According to r²SCAN, orthorhombic Zr2PtSi2 in Immm has a density of states within about 0.4 eV of the Fermi level of 0.513 states/eV per atom.

At the r²SCAN+D4+SOC level, orthorhombic La2AlCd in Cmmm shows a density of states within about 0.4 eV of the Fermi level of 0.717 states/eV per atom.

According to DFT-LDA, tetragonal Mo4Ir3Rh in I4/mmm has a density of states within about 0.4 eV of the Fermi level of 0.635 states/eV per atom.

According to r²SCAN-L, monoclinic Cd3HgSn4S4 in Cm (uniaxial strain ε = +1% along [001]) has a density of states within about 0.4 eV of the Fermi level of 0.211 states/eV per atom.

According to GGA-PBEsol, SrCe3Hg4 in Im-3m has a density of states within about 0.4 eV of the Fermi level of 3.726 states/eV per atom, a spin polarisation near the Fermi level of 64.92 %, a largest spin moment on one atom of 0.935 μB and an energy of mixing from CeHg and SrHg in the Pm-3m structure of 22.8 meV/atom.

According to HSE, tetragonal Ta8AlGaGe2 in P422 (biaxial ε∥ = -2.4%, (001) plane) has a density of states within about 0.4 eV of the Fermi level of 0.417 states/eV per atom, an energy relative to the unstrained cell of 23.34 meV/atom and a mean in-plane stress, positive in tension of -8.818 GPa.

According to GGA-PBEsol, trigonal Sr3FeNb2O9 in P-3m1 has a density of states within about 0.4 eV of the Fermi level of 0.163 states/eV per atom, a spin polarisation near the Fermi level of -96.15 %, a shear modulus (Hill average) of 77.69 GPa, a Young's modulus (Hill average) of 201.3 GPa, an elastic constant C11 of 267.9 GPa and an elastic constant C12 of 111.5 GPa.

According to SOGGA, trigonal Ga7AlN5As3 in P3m1 (under biaxial strain of -4.5% in the (0001) plane, other dimensions fixed) has a density of states within about 0.4 eV of the Fermi level of 0.119 states/eV per atom, an energy relative to the unstrained cell of 58.62 meV/atom and a mean in-plane stress, positive in tension of -15.38 GPa.